Calculations on tetragonal MnFe₈Co₃Pd₄ intermetallic (P4mm) with PET-OMat-S (machine-learned potential) yield a V/N of 12.6 Å^3/atom.